Simulation summary

1. Ca₂OsO₆ (P3̄): r2SCAN+D3(BJ)-ATM (remark: doubtful: it includes the strain energy of another functional's geometry) energy of formation -2.1 eV/atom